Calculated properties

| Crystal | Functional | Remark | Result |
|---|---|---|---|
| 1L-MoSeS/1L-PtSeTe | HSE06 with r²SCAN's spin-orbit shift | - | theoretical bandgap of PtSeTe 1.13 eV; theoretical bandgap of MoSeS 1.94 eV |
| 1L-Mo₀.₅W₀.₅Se₂/1L-HfSeS | HSE06 with r²SCAN's spin-orbit shift | - | theoretical bandgap of HfSeS 1.41 eV; theoretical bandgap of Mo₀.₅W₀.₅Se₂ 1.76 eV |
| SnS2 on MoTe2 | HSE06 with r²SCAN's spin-orbit shift | unreliable, as it has next to no gap | theoretical bandgap of MoTe₂ 1.37 eV; theoretical bandgap of SnS₂ 2.46 eV |
| 1L-ZrSeS/1L-Mo₀.₅W₀.₅Se₂ | HSE06 with r²SCAN's spin-orbit shift | - | theoretical bandgap of Mo₀.₅W₀.₅Se₂ 1.76 eV; theoretical bandgap of ZrSeS 1.38 eV |
| 1L-BiTeBr/1L-SiH | HSE06 with r²SCAN's spin-orbit shift | - | theoretical bandgap of SiH 2.91 eV |
| 1L-Bi₂Te₂Se/1L-phosphorene | HSE06 with r²SCAN's spin-orbit shift | - | theoretical bandgap of phosphorene 1.55 eV |
| 1L-ZrSeS/1L-WSi₂N₄ | HSE06 with r²SCAN's spin-orbit shift | - | theoretical bandgap of WSi₂N₄ 2.73 eV; theoretical bandgap of ZrSeS 1.38 eV |
| WSeTe on WS2 | HSE06 with r²SCAN's spin-orbit shift | - | theoretical bandgap of WS₂ 2.04 eV; theoretical bandgap of WSeTe 1.49 eV |
| 1L-TeO₂/1L-BiTeBr | HSE06 with r²SCAN's spin-orbit shift | - | theoretical bandgap of BiTeBr 1.41 eV; theoretical bandgap of TeO₂ 3.67 eV |
| 1L-MoS₂/1L-PtSe₂ | HSE06 with r²SCAN's spin-orbit shift | - | theoretical bandgap of PtSe₂ 1.74 eV; theoretical bandgap of MoS₂ 2.07 eV |
| MoTeS on ZrSe2 | HSE06 with r²SCAN's spin-orbit shift | - | theoretical bandgap of ZrSe₂ 1.08 eV; theoretical bandgap of MoTeS 1.49 eV |
| 1L-SiH/1L-In2Se3-tet | HSE06 with r²SCAN's spin-orbit shift | - | theoretical bandgap of In₂Se₃-tet 1.50 eV; theoretical bandgap of SiH 2.91 eV |
| 1L-MoTeS/1L-Mo₀.₂₅W₀.₇₅Te₂ | HSE06 with r²SCAN's spin-orbit shift | unreliable, as it has next to no gap | theoretical bandgap of Mo₀.₂₅W₀.₇₅Te₂ 1.22 eV; theoretical bandgap of MoTeS 1.49 eV |
| HfSeS on WS2 | HSE06 with r²SCAN's spin-orbit shift | - | theoretical bandgap of WS₂ 2.04 eV; theoretical bandgap of HfSeS 1.41 eV |
| 1L-Mo₀.₇₅W₀.₂₅Se₂/1L-MoSeS | HSE06 with r²SCAN's spin-orbit shift | - | theoretical bandgap of MoSeS 1.94 eV; theoretical bandgap of Mo₀.₇₅W₀.₂₅Se₂ 1.78 eV |
| 1L-WSSe/1L-WSe₂ | HSE06 with r²SCAN's spin-orbit shift | - | theoretical bandgap of WSe₂ 1.72 eV; theoretical bandgap of WSSe 1.90 eV |